Computed values

BaCaAu2 (space group P4/mmm) | AM05 | formation energy -0.64 eV atom⁻¹
AlGaZnS2O2 (space group C2, no. 5), +1% biaxial strain in the (001) plane | DFT-PBEsol | calculated energy band gap 1.32 eV
In2CO (space group R-3m, no. 166) | DFT-r2SCAN | electronic DOS in a window of about ±0.2 eV centered on the Fermi energy 0.096 states/eV per atom
Ga4PAs2Sb (space group P-42m, no. 111) | r2SCAN+rVV10 | calculated minimum direct energy gap 0.498 eV